{"compound": "Hf2Nb2C3", "space_group": "C2/m", "method": "r2SCAN meta-GGA", "crystal elongation from the Wulff construction": 1.03, "flatness of the Wulff polyhedron": 1.05, "Wulff area ratio A_{hkl}/A_total for the dominant form [%]": 61, "area-averaged γ of the equilibrium crystal shape (ECS) [J/m²]": 2.192, "energy of formation for a particle 5 nanometres in size [eV/atom]": -0.592, "particle sphericity from the Wulff construction": 0.84}
{"compound": "Li6PbBi", "space_group": "P4/mmm", "method": "r2SCAN+rVV10", "crystal elongation from the Wulff construction": 1.05, "flatness of the Wulff polyhedron": 1, "Wulff area ratio A_{hkl}/A_total for the dominant form [%]": 73, "area-averaged γ of the equilibrium crystal shape (ECS) [J/m²]": 0.643, "energy of formation for a particle 5 nanometres in size [eV/atom]": -0.391, "particle sphericity from the Wulff construction": 0.92}
{"compound": "Ti5In2", "space_group": "C2/m", "method": "r2SCAN meta-GGA", "crystal elongation from the Wulff construction": 1.01, "flatness of the Wulff polyhedron": 1.13, "area-averaged γ of the equilibrium crystal shape (ECS) [J/m²]": 1.703}
{"compound": "Y4Ga2O", "space_group": "P21/m", "method": "r2SCAN meta-GGA", "crystal elongation from the Wulff construction": 1.07, "flatness of the Wulff polyhedron": 1.02, "Wulff area ratio A_{hkl}/A_total for the dominant form [%]": 19, "area-averaged γ of the equilibrium crystal shape (ECS) [J/m²]": 1.078, "energy of formation for a particle 5 nanometres in size [eV/atom]": -1.119, "particle sphericity from the Wulff construction": 0.94}
{"compound": "ZrFeP", "space_group": "Pnma", "method": "r2SCAN meta-GGA", "crystal elongation from the Wulff construction": 1.03, "flatness of the Wulff polyhedron": 1.01, "Wulff area ratio A_{hkl}/A_total for the dominant form [%]": 36.7, "area-averaged γ of the equilibrium crystal shape (ECS) [J/m²]": 1.77, "energy of formation for a particle 5 nanometres in size [eV/atom]": -0.808, "particle sphericity from the Wulff construction": 0.93}
{"compound": "Hf2TiSi2", "space_group": "P4/mbm", "method": "r2SCAN meta-GGA", "crystal elongation from the Wulff construction": 1, "flatness of the Wulff polyhedron": 1.02, "area-averaged γ of the equilibrium crystal shape (ECS) [J/m²]": 2.14, "energy of formation for a particle 5 nanometres in size [eV/atom]": -0.553, "particle sphericity from the Wulff construction": 0.95}
{"compound": "CaIn2Bi", "space_group": "P4/mmm", "method": "r2SCAN+rVV10", "crystal elongation from the Wulff construction": 1, "flatness of the Wulff polyhedron": 1.145, "area-averaged γ of the equilibrium crystal shape (ECS) [J/m²]": 0.60, "energy of formation for a particle 5 nanometres in size [eV/atom]": -0.329, "particle sphericity from the Wulff construction": 0.93}
{"compound": "Y2Au3Al5", "space_group": "Ibam", "method": "r2SCAN meta-GGA", "crystal elongation from the Wulff construction": 1.03, "flatness of the Wulff polyhedron": 1.04, "Wulff area ratio A_{hkl}/A_total for the dominant form [%]": 30, "area-averaged γ of the equilibrium crystal shape (ECS) [J/m²]": 1.308, "energy of formation for a particle 5 nanometres in size [eV/atom]": -0.532, "particle sphericity from the Wulff construction": 0.95}
{"compound": "Ti6Sn5", "space_group": "P63/mmc", "method": "r2SCAN meta-GGA", "crystal elongation from the Wulff construction": 1, "flatness of the Wulff polyhedron": 1.129, "area-averaged γ of the equilibrium crystal shape (ECS) [J/m²]": 1.32, "energy of formation for a particle 5 nanometres in size [eV/atom]": -0.194, "particle sphericity from the Wulff construction": 0.94}
{"compound": "Hf3Ir2In3", "space_group": "P-62m", "method": "r2SCAN meta-GGA", "crystal elongation from the Wulff construction": 1, "flatness of the Wulff polyhedron": 1.03, "Wulff area ratio A_{hkl}/A_total for the dominant form [%]": 51, "area-averaged γ of the equilibrium crystal shape (ECS) [J/m²]": 1.616, "energy of formation for a particle 5 nanometres in size [eV/atom]": -0.441, "particle sphericity from the Wulff construction": 0.95}
{"compound": "TlHfF5", "space_group": "P2_1/c", "method": "r2SCAN meta-GGA", "crystal elongation from the Wulff construction": 1.01, "flatness of the Wulff polyhedron": 1.482, "Wulff area ratio A_{hkl}/A_total for the dominant form [%]": 38, "area-averaged γ of the equilibrium crystal shape (ECS) [J/m²]": 0.28, "energy of formation for a particle 5 nanometres in size [eV/atom]": -3.482, "particle sphericity from the Wulff construction": 0.89}
{"compound": "TaFeSi", "space_group": "Pnma", "method": "r2SCAN+rVV10", "crystal elongation from the Wulff construction": 1.03, "flatness of the Wulff polyhedron": 1.05, "Wulff area ratio A_{hkl}/A_total for the dominant form [%]": 36, "area-averaged γ of the equilibrium crystal shape (ECS) [J/m²]": 2.771, "energy of formation for a particle 5 nanometres in size [eV/atom]": -0.244, "particle sphericity from the Wulff construction": 0.94}
{"compound": "CePd2Al", "space_group": "Pnma", "method": "r2SCAN meta-GGA", "crystal elongation from the Wulff construction": 1.15, "flatness of the Wulff polyhedron": 1.02, "Wulff area ratio A_{hkl}/A_total for the dominant form [%]": 25, "area-averaged γ of the equilibrium crystal shape (ECS) [J/m²]": 1.223, "energy of formation for a particle 5 nanometres in size [eV/atom]": -0.681, "particle sphericity from the Wulff construction": 0.96}
{"compound": "Mg4ZnO5", "space_group": "C2/m", "method": "r2SCAN meta-GGA", "crystal elongation from the Wulff construction": 1.01, "flatness of the Wulff polyhedron": 1.001, "Wulff area ratio A_{hkl}/A_total for the dominant form [%]": 67, "area-averaged γ of the equilibrium crystal shape (ECS) [J/m²]": 1.04, "energy of formation for a particle 5 nanometres in size [eV/atom]": -2.597, "particle sphericity from the Wulff construction": 0.81}
{"compound": "SrZrSi2O7", "space_group": "P2_1/c", "method": "r2SCAN+rVV10", "remark": "with most of the surface rearranged", "crystal elongation from the Wulff construction": 1.18, "flatness of the Wulff polyhedron": 1.09, "Wulff area ratio A_{hkl}/A_total for the dominant form [%]": 32, "area-averaged γ of the equilibrium crystal shape (ECS) [J/m²]": 1.29, "energy of formation for a particle 5 nanometres in size [eV/atom]": -3.245, "particle sphericity from the Wulff construction": 0.904}
{"compound": "Zr4C2O", "space_group": "C2/m", "method": "r2SCAN+rVV10", "crystal elongation from the Wulff construction": 1.02, "flatness of the Wulff polyhedron": 1.16, "Wulff area ratio A_{hkl}/A_total for the dominant form [%]": 40, "area-averaged γ of the equilibrium crystal shape (ECS) [J/m²]": 2.176, "energy of formation for a particle 5 nanometres in size [eV/atom]": -1.201, "particle sphericity from the Wulff construction": 0.89}